Formula, Symmetry, Theory, V/N [Å^3/atom]
silver bismuth selenide Ag3BiSe4, "C2/m, monoclinic", hybrid DFT (HSE06), 23.6